Calculated properties

compound	space group	theory	result	observed
cubic LiTlSn	F-43m	r²SCAN	formation enthalpy -0.1 eV atom⁻¹	-
monoclinic RbCoO2	P21/c	r2SCAN+U+rVV10	crystallographic density Dx 4.28 g/cm^3; energy relative to competing phases 19 meV per atom	RbCoO2 (orthorhombic, Pbca): density = 4.46 g/cm³ (powder, directly measured, not X-ray density)